DFT results

* interstitial hydrogen in amorphous indium tungsten oxide (In:W = 14:1), electron chemical potential at the CBM, ½H₂ as the reservoir: r2SCAN (remark: a learned potential made the glass; the activation energy is too high, to judge by measurements on In-Ga-Zn oxides) standard deviation over samples of the lowest formation energy plus long-range migration barrier (charge +1) 0.11 eV
* oxygen vacancy in amorphous In–Ga–Zn–O (In:Ga:Zn = 2:3:1), electron chemical potential at the CBM, ½O₂ as the reservoir: HSE06 (relaxed in HSE06) (remark: a learned potential made the glass; not checked against measurements) standard deviation over samples of the lowest formation energy plus long-range migration barrier (charge +2) 0.18 eV